DFT results

Task: estimate the HSE06 ΔSCF on r2SCAN+rVV10 geometries result for a surface Ga atom (bonded to 4 O; 2.1 Å below the adsorbate-free surface's top heavy atom) beside reacted GaMe3 (split into C2H6Ga (on O) and CH3 (on Ga)) on amorphous InGaZnO₄ with 6.9 OH groups/nm² (θ = 0.86 nm⁻²) (remark: its lab check passed, but had no case like this; one small patch, and a learned potential made the glass; the surface is metastable, as it has a lower form; its calibration, in a metal, may not carry over; other products may be lower).
Answer: core-level Ga 2p3/2 binding energy (from the vacuum level of the adsorbate-free surface, calibrated to one measured line) 1122.50 eV